Calculated properties

Hf on Ti's site in amorphous Ru50Ti50, mean over sites by PBEsol on r2SCAN geometries (remark: the same calculation in r2SCAN missed its lab check; a learned potential made the glass; some hops don't start from their lowest state; only 1 site gave a value; sites were chosen for an easy hop of the host's atom) → ΔQ relative to Ti self-diffusion (ΔE<sub>m</sub> − E<sub>b</sub>, vacancy mechanism, E<sub>b</sub> > 0 for attraction) -0.42 eV